Calculated properties

According to LAK on r2SCAN geometries, an O atom (bonded to 5 Zn at 2.00 to 2.31 Å) in low-density amorphous InGaZnO4 (5.53 g/cm³) (defect-free, quenched sample 4) (remark: such values missed their lab check; a learned potential made the glass) has a quadrupole coupling C_Q of ¹⁷O of 2.59 MHz.